Computed values

With r²SCAN on HSE06 geometries, we obtain for a nearest-neighbor B_Si–Cr_i pair in c-elemental silicon (charge +1, spin 2, about Cs symmetry, nucleus: Si with 4 Si at 2.35 to 2.46 Å and 1 Cr at 2.47 Å, 2.47 Å from the atom with the most spin, mean of 2 alike) (remark: the isotropic part lacks core polarization) an isotropic hyperfine constant a(²⁹Si) of 9.37 MHz and a ²⁹Si anisotropic HFCC A_aniso (A∥ = A_iso + 2A_aniso) of -1.35 MHz.

Calculations on a nearest-neighbor Ti_Si–H_i pair in β-trisilicon tetranitride (charge 0, spin 1/2, about Cs symmetry, nucleus: Si with 4 N at 1.67 to 1.74 Å, 3.2 Å from the atom with the most spin) with PBEsol on HSE06 geometries (remark: the isotropic part lacks core polarization) yield an isotropic hyperfine constant a(²⁹Si) of -37.5 MHz and a ²⁹Si anisotropic HFCC A_aniso (A∥ = A_iso + 2A_aniso) of -2.04 MHz.

Calculations on a nearest-neighbor C_Si–v_O pair in alpha-quartz silicon(IV) oxide (charge -1, spin 1/2, about C1 symmetry, nucleus: Si with 5 O at 1.64 to 1.88 Å, 2.79 Å from the atom with the most spin) with HSE06 (remark: the isotropic part lacks core polarization) yield an isotropic hyperfine constant a(²⁹Si) of -76.7 MHz and a ²⁹Si anisotropic HFCC A_aniso (A∥ = A_iso + 2A_aniso) of -3.93 MHz.

With HSE06, we obtain for Ti_i in 4H-carborundum (4H polytype, charge +2, spin 1, about C3v symmetry, nucleus: Si with 4 C at 1.88 Å, 3.95 Å from the atom with the most spin, mean of 3 alike) (remark: the isotropic part lacks core polarization) an isotropic hyperfine constant a(²⁹Si) of 4.81 MHz and a ²⁹Si anisotropic HFCC A_aniso (A∥ = A_iso + 2A_aniso) of 0.20 MHz.

Calculations on B_Si in sinoite (disilicon dinitride oxide) (charge +1, spin 1, about C1 symmetry, nucleus: Si with 1 O at 1.61 Å and 3 N at 1.70 to 1.82 Å, 3.4 Å from the atom with the most spin, mean of 2 alike) with HSE06 (remark: the isotropic part lacks core polarization) yield an isotropic hyperfine constant a(²⁹Si) of 13.4 MHz and a ²⁹Si anisotropic HFCC A_aniso (A∥ = A_iso + 2A_aniso) of -0.26 MHz.

With HSE06, we obtain for a nearest-neighbor P_Si–v_Si pair in zinc blende Si0.5Ge0.5 (an ordered alloy, charge 0, spin 1/2, about C1 symmetry, nucleus: Si with 4 Ge at 2.40 to 2.41 Å, 2.41 Å from the atom with the most spin) (remark: the ground state is unsure; the isotropic part lacks core polarization) an isotropic hyperfine constant a(²⁹Si) of -16.9 MHz and a ²⁹Si anisotropic HFCC A_aniso (A∥ = A_iso + 2A_aniso) of -4.82 MHz.